DFT results

CaSnTe2 (space group R-3m) / PBEsol / ρ_calc 5.425 g/cm3 / average nearest-neighbor distance 3.162 Å / cell parameter a 4.456 Å / cell length c 22.10 Å / average of the 6 shortest interatomic distances from the Ca site 3.160 Å